{"compound": "Ca₂ZrO₃", "space_group": "No. 11", "method": "r2SCAN", "crystal density [g/cc]": 4.68, "formation energy ΔEcp relative to the most competing phases [meV/atom]": 148, "cohesive energy [eV atom⁻¹]": 6.04}
{"compound": "GaSi₂", "space_group": "No. 164", "method": "r2SCAN", "crystal density [g/cc]": 3.88, "formation energy ΔEcp relative to the most competing phases [meV/atom]": 325, "cohesive energy [eV atom⁻¹]": 3.73, "density of states at the Fermi level [per eV per atom]": 0.35}
{"compound": "Y₂ZrGeSe₆", "space_group": "No. 14", "system": "ISPIN = 1", "method": "r2SCAN+rVV10", "crystal density [g/cc]": 5.86, "cohesive energy [eV atom⁻¹]": 5.04}
{"compound": "CoAl₂S₄", "space_group": "No. 121", "method": "r2SCAN+rVV10", "crystal density [g/cc]": 2.83, "cohesive energy [eV atom⁻¹]": 4.57}
{"compound": "Pt₄CuSb₃", "space_group": "No. 72", "method": "r2SCAN+rVV10", "crystal density [g/cc]": 13.59, "formation energy ΔEcp relative to the most competing phases [meV/atom]": 131, "cohesive energy [eV atom⁻¹]": 4.86, "density of states at the Fermi level [per eV per atom]": 0.35}
{"compound": "CaNiIn2O5", "space_group": "Cmcm", "method": "r2SCAN+U", "crystal density [g/cc]": 6.30, "formation energy ΔEcp relative to the most competing phases [meV/atom]": 34}
{"compound": "Sc₂Si₂N₄Se", "space_group": "No. 166", "method": "r2SCAN+rVV10", "crystal density [g/cc]": 4.32, "formation energy ΔEcp relative to the most competing phases [meV/atom]": 390, "cohesive energy [eV atom⁻¹]": 5.78}
{"compound": "Sc₄Se₅", "space_group": "No. 15", "method": "r2SCAN+rVV10", "crystal density [g/cc]": 4.83, "formation energy ΔEcp relative to the most competing phases [meV/atom]": 14, "cohesive energy [eV atom⁻¹]": 5.33, "density of states at the Fermi level [per eV per atom]": 0.45}
{"compound": "Sr₂YBiSe₅", "space_group": "No. 2", "method": "r2SCAN", "crystal density [g/cc]": 5.10, "formation energy ΔEcp relative to the most competing phases [meV/atom]": 29, "cohesive energy [eV atom⁻¹]": 4.28}
{"compound": "fcc CoH", "method": "r2SCAN", "crystal density [g/cc]": 7.42, "cohesive energy [eV atom⁻¹]": 3.45}
{"compound": "Sc₂Ge₂SeF₁₃", "space_group": "No. 2", "method": "r2SCAN+rVV10", "crystal density [g/cc]": 3.64, "formation energy ΔEcp relative to the most competing phases [meV/atom]": 63, "cohesive energy [eV atom⁻¹]": 4.87}
{"compound": "Mo₅NiP₂", "space_group": "No. 81", "method": "r2SCAN+rVV10", "crystal density [g/cc]": 9.04, "formation energy ΔEcp relative to the most competing phases [meV/atom]": 28, "cohesive energy [eV atom⁻¹]": 5.63, "density of states at the Fermi level [per eV per atom]": 0.59}
{"compound": "Sc29Ta8Ag43", "space_group": "I-42m", "method": "r2SCAN", "crystal density [g/cc]": 8.03, "formation energy ΔEcp relative to the most competing phases [meV/atom]": 73, "cohesive energy [eV atom⁻¹]": 3.98, "density of states at the Fermi level [per eV per atom]": 0.69}
{"compound": "CuMnOSe", "space_group": "No. 1", "method": "r2SCAN+rVV10", "crystal density [g/cc]": 5.59, "formation energy ΔEcp relative to the most competing phases [meV/atom]": 77, "cohesive energy [eV atom⁻¹]": 4.34, "density of states at the Fermi level [per eV per atom]": 0.29}
{"compound": "BiFe₃O₆", "space_group": "No. 7", "method": "r2SCAN+U", "crystal density [g/cc]": 7.01, "formation energy ΔEcp relative to the most competing phases [meV/atom]": 33}
{"compound": "Ni3Pd5Te", "space_group": "C2/m", "method": "r2SCAN", "crystal density [g/cc]": 10.55, "cohesive energy [eV atom⁻¹]": 4.16, "density of states at the Fermi level [per eV per atom]": 0.732}
{"compound": "GeSb₂Se₆", "space_group": "No. 2", "method": "r2SCAN+rVV10", "crystal density [g/cc]": 5.37, "formation energy ΔEcp relative to the most competing phases [meV/atom]": 38, "cohesive energy [eV atom⁻¹]": 3.10}
{"compound": "ZnAl₂SnO₆", "space_group": "No. 7", "method": "r2SCAN+rVV10", "crystal density [g/cc]": 5.44, "formation energy ΔEcp relative to the most competing phases [meV/atom]": 64, "cohesive energy [eV atom⁻¹]": 5.56}
{"compound": "NbTc2", "space_group": "I4/mmm", "method": "r2SCAN", "crystal density [g/cc]": 10.30, "formation energy ΔEcp relative to the most competing phases [meV/atom]": 158, "cohesive energy [eV atom⁻¹]": 6.43, "density of states at the Fermi level [per eV per atom]": 0.82}
{"compound": "Ag₂ScRuO₅", "space_group": "No. 13", "method": "r2SCAN", "crystal density [g/cc]": 5.70, "formation energy ΔEcp relative to the most competing phases [meV/atom]": 43, "cohesive energy [eV atom⁻¹]": 4.88}
{"compound": "Fe₂BeSi", "space_group": "No. 139", "method": "r2SCAN", "crystal density [g/cc]": 6.24, "cohesive energy [eV atom⁻¹]": 4.62, "density of states at the Fermi level [per eV per atom]": 0.546}
{"compound": "In₂SiS₅", "space_group": "No. 14", "method": "r2SCAN+rVV10", "crystal density [g/cc]": 3.63, "formation energy ΔEcp relative to the most competing phases [meV/atom]": 66, "cohesive energy [eV atom⁻¹]": 3.89}
{"compound": "MgGe₂Se₅", "space_group": "No. 5", "method": "r2SCAN+rVV10", "crystal density [g/cc]": 4.74, "formation energy ΔEcp relative to the most competing phases [meV/atom]": 30, "cohesive energy [eV atom⁻¹]": 3.50}
{"compound": "Li₂Ru₂Ge₂B", "space_group": "No. 139", "method": "r2SCAN", "crystal density [g/cc]": 5.65, "formation energy ΔEcp relative to the most competing phases [meV/atom]": 99, "cohesive energy [eV atom⁻¹]": 4.49, "density of states at the Fermi level [per eV per atom]": 0.32}
{"compound": "Co₆SiP₂", "space_group": "No. 139", "method": "r2SCAN+rVV10", "crystal density [g/cc]": 7.27, "cohesive energy [eV atom⁻¹]": 4.97, "density of states at the Fermi level [per eV per atom]": 0.608}
{"compound": "Zr₂PON", "space_group": "No. 59", "method": "r2SCAN+rVV10", "crystal density [g/cc]": 5.61, "formation energy ΔEcp relative to the most competing phases [meV/atom]": 11, "cohesive energy [eV atom⁻¹]": 6.91}
{"compound": "VWNi₂", "space_group": "No. 166", "method": "r2SCAN", "crystal density [g/cc]": 11.90, "formation energy ΔEcp relative to the most competing phases [meV/atom]": 93, "cohesive energy [eV atom⁻¹]": 5.57, "density of states at the Fermi level [per eV per atom]": 0.92}
{"compound": "K₂Ba₂SCl₄", "space_group": "No. 12", "method": "r2SCAN", "crystal density [g/cc]": 2.64, "formation energy ΔEcp relative to the most competing phases [meV/atom]": 78, "cohesive energy [eV atom⁻¹]": 3.99}
{"compound": "Na₄Mn₂Sc₃RhO₁₀", "space_group": "No. 164", "method": "r2SCAN", "crystal density [g/cc]": 4.37, "formation energy ΔEcp relative to the most competing phases [meV/atom]": 79, "cohesive energy [eV atom⁻¹]": 5.36, "density of states at the Fermi level [per eV per atom]": 0.14}
{"compound": "YMo2N3", "space_group": "Immm", "method": "r2SCAN", "crystal density [g/cc]": 7.78, "formation energy ΔEcp relative to the most competing phases [meV/atom]": 140, "cohesive energy [eV atom⁻¹]": 5.87, "density of states at the Fermi level [per eV per atom]": 0.34}
{"compound": "Li₃CaMnN₃", "space_group": "No. 148", "method": "r2SCAN", "crystal density [g/cc]": 3.04, "formation energy ΔEcp relative to the most competing phases [meV/atom]": -25, "cohesive energy [eV atom⁻¹]": 3.86}
{"compound": "Ta₄B₃", "space_group": "No. 63", "method": "r2SCAN", "crystal density [g/cc]": 14.46, "formation energy ΔEcp relative to the most competing phases [meV/atom]": 158, "cohesive energy [eV atom⁻¹]": 7.82, "density of states at the Fermi level [per eV per atom]": 0.30}